{"compound": "dolomite-type SrB2SnO6", "space_group": "#148", "method": "HSE06@PBE", "theoretical lowest direct bandgap [eV]": 6.253}